Crystal	Symmetry	Theory	Density of states within about 0.2 eV of the Fermi level [states/eV per atom]
V2MoCu	P4/nmm	r2SCAN	0.630